Computed values

vdW-DF predicts that rhombohedral BaAl2TiO6 (R32) has a hole mass (harmonic mean over directions) of 1.032 m_e.

rev-vdW-DF2 predicts that Sn2SSe (Amm2) (on the lattice of Pb2SSe) (remark: doubtful) has a hole mass (harmonic mean over directions) of 0.134 m_e.